Computed values

With r2SCAN, we obtain for a Zn atom (bonded to 3 O; to 4 O without the defect; 1.70 Å from the defect) at an O vacancy holding one H (charge -1; as H on metal; the missing O was bonded to 3 In and 1 Zn; nearest metals Zn at 1.5 Å, Zn at 1.7 Å, Zn at 1.8 Å, Zn at 2.4 Å and Zn at 3.2 Å) in amorphous InGaZnO₄ (remark: such values missed their lab check; a learned potential made the glass; metals trap two of the electrons, and in HSE06 such forms are almost never as stable as charge +1; includes a lasting rearrangement of the glass) a quadrupole coupling C_Q of ⁶⁷Zn of 16.1 MHz and a field-gradient asymmetry η of 0.76.